Computed values

formula  space group  system  functional  remark  surface energy γ [J/m²]
rhombohedral tristrontium aluminate (Sr$_3$Al$_2$O$_6$)  R32  (0001) facet  DFT-r2SCAN  perhaps lowered by a distortion  1.2